Computed values

Ag$_3$Zn$_3$Al$_2$ intermetallic (space group C2/m, no. 12), (010) surface, 11.4 Å slab
functional: r2SCAN meta-GGA
average distance from each atom to its closest neighbor: 2.651 Å
z$_{max}$ − z$_{min}$ of the slab's atomic positions: 9.321 Å
shortest interatomic distance: 2.568 Å

Mg2TaN3 (space group Cmc21), (100) surface, 15.2 Å film
functional: HSE06 hybrid DFT
average distance from each atom to its closest neighbor: 1.959 Å
z$_{max}$ − z$_{min}$ of the slab's atomic positions: 13.23 Å
shortest interatomic distance: 1.878 Å

Cd$_2$OS(010) (space group Cm, no. 8), 9.7 Å slab
functional: HSE06 hybrid DFT
average distance from each atom to its closest neighbor: 2.230 Å
z$_{max}$ − z$_{min}$ of the slab's atomic positions: 8.499 Å
shortest interatomic distance: 2.059 Å

cesium thallium antimonide Cs$_2$TlSb (space group Imm2, no. 44), (100) surface, 9.2 Å slab
functional: HSE06 hybrid DFT
average distance from each atom to its closest neighbor: 3.314 Å
z$_{max}$ − z$_{min}$ of the slab's atomic positions: 9.434 Å
shortest interatomic distance: 2.787 Å

scandium selenide Sc$_2$Se$_3$ (space group Fddd, no. 70), (010) surface, 8.0 Å slab
functional: HSE06 hybrid DFT
average distance from each atom to its closest neighbor: 2.626 Å
z$_{max}$ − z$_{min}$ of the slab's atomic positions: 6.284 Å
shortest interatomic distance: 2.592 Å

barium magnesium phosphide Ba$_2$MgP$_2$ (space group Cmc2$_1$, no. 36), (100) surface, 8.9 Å slab
functional: HSE06 hybrid DFT
average distance from each atom to its closest neighbor: 2.763 Å
z$_{max}$ − z$_{min}$ of the slab's atomic positions: 7.074 Å
shortest interatomic distance: 2.489 Å

barium copper phosphide BaCu$_2$P$_2$ (space group P4/nmm, no. 129), (100) surface, 6.3 Å slab
functional: r2SCAN meta-GGA
average distance from each atom to its closest neighbor: 2.540 Å
z$_{max}$ − z$_{min}$ of the slab's atomic positions: 4.631 Å
shortest interatomic distance: 2.353 Å

Bi$_5$SbSe$_3$Te$_6$ (space group Cm, no. 8), two-dimensional structure, number of layers: 1
functional: r²SCAN+D3(BJ)
average distance from each atom to its closest neighbor: 2.995 Å
vertical height h between the lowest and highest atoms: 7.458 Å
cell parameter a: 4.281 Å
cell parameter along the b axis: 22.22 Å

CoNiCu6 (space group P3m1), (11-20) surface, 3.7 Å film
functional: r2SCAN meta-GGA
average distance from each atom to its closest neighbor: 2.386 Å
z$_{max}$ − z$_{min}$ of the slab's atomic positions: 2.410 Å
shortest interatomic distance: 2.151 Å

CeFe2P2 (space group I4/mmm), (100) surface, 7.6 Å film
functional: r2SCAN meta-GGA
average distance from each atom to its closest neighbor: 2.313 Å
z$_{max}$ − z$_{min}$ of the slab's atomic positions: 5.974 Å
shortest interatomic distance: 2.138 Å

MnAl intermetallic (space group P4/mmm, no. 123), (101) surface, 8.5 Å slab
functional: DFT (PBEsol)
average distance from each atom to its closest neighbor: 2.564 Å
z$_{max}$ − z$_{min}$ of the slab's atomic positions: 6.652 Å
shortest interatomic distance: 2.552 Å

Cd$_2$Zn$_3$S$_2$Te$_3$(11$\bar{2}$0) (space group R3m, no. 160), 4.2 Å slab
functional: HSE06 hybrid DFT
average distance from each atom to its closest neighbor: 2.464 Å
z$_{max}$ − z$_{min}$ of the slab's atomic positions: 3.071 Å
shortest interatomic distance: 2.264 Å